Computed values

Formula	Space group	System	Method	Remark	Result
dizirconium silicide (Zr2Si)	I4/mcm	vacancies created by randomly removing Si atoms, c = 6.2/100 per lattice site, or 19% relative to Si sites only	PBEsol	-	shortest distance from Si to the nearest Si 2.51 Å; shortest distance from Si to the nearest Zr 2.72 Å; shortest distance from Zr to the nearest Zr 2.83 Å
water attack facilitated by H3PO4(aq) on the SiN_x model cluster Si(NH2)2(OH)-NHSiH3 with rupture of the Si–N bond	-	3 additional explicit water molecules, 1 M etchant, associative mechanism	ωB97M-V/SMD//B3LYP-D4	this method missed its lab check; in ωB97M-V/SMD it lies below a neighboring minimum, so is no barrier from that side	Gibbs energy of the sixth transition state relative to the separated reactants (H transfer, 25 °C) -15.3 kJ/mol; Gibbs energy of the seventh transition state relative to the separated reactants (H transfer, 25 °C) -18.2 kJ/mol
SF6(ads) on Si0.5Ge0.5(100)-(2×1)-H, with two H per dimer, one on each atom	-	molecular adsorption, coverage 0.82 nm⁻²	RPBE-D3//r2SCAN+rVV10	not checked against measurements; one random arrangement of the alloy; at best metastable, as a reacted form is lower in r2SCAN+rVV10	adsorption energy (negative if bound) -0.19 eV
reaction Mo((CH3)3CN)2Cl2* + B* → Mo((CH3)3CN)2Cl* + BCl* on Mo(110)	-	-	r2SCAN+rVV10//rev-vdW-DF2	this method puts whole depositions too far uphill	reaction energy (each species adsorbed separately) 0.69 eV
otherwise H-saturated Si(110) surface	-	band of the Ge-H stretch of GeH bonded to Ge and two Si (one mode per cell) at the reacting site after the step SiH2Cl2(g) → SiHCl2* + H* (at two bonded surface atoms (bare Ge and bare Ge)), simulation cell of 1.3 nm²	PBEsol	the product may have lower forms	mean length of the stretching bonds 1.546 Å
the gas-phase reaction SiCl3(NHEt) → SiCl3 + NHEt	-	-	a collision-limit estimate on ωB97M-V//PBE0-D3(BJ)	not checked against measurements	log10 of an upper bound on the high-pressure rate constant in s⁻¹ (200 °C) -29.3; log10 of an upper bound on the high-pressure rate constant in s⁻¹ (300 °C) -20.8; log10 of an upper bound on the high-pressure rate constant in s⁻¹ (400 °C) -14.8
an O vacancy with added H near the interface of SiO2 on the polar faces of 4H-SiC	-	0.9 Å into the amorphous SiO2 from interface 1, the Si face, (0001), of 4H-SiC against SiO2	HSE06	one site in one model; not checked against measurements	binding energy (positive if bound) relative to a free H atom (charge +1 before and after) 4.02 eV; binding energy (positive if bound) relative to a free H atom (Fermi level at the VBM of 4H-SiC) 3.07 eV; binding energy (positive if bound) relative to a free H atom (Fermi level at mid-gap of 4H-SiC) 2.20 eV
pristine iridium (111) substrate	-	Si atom (bonded to 4 O) of intact adsorbed Si(OEt)4, θ = 0.98 nm⁻²	PBEsol ΔSCF on r2SCAN+rVV10 geometries	its lab check passed, but had no case like this	core-level Si 2p3/2 binding energy (from the Fermi level, calibrated to one measured line) 102.29 eV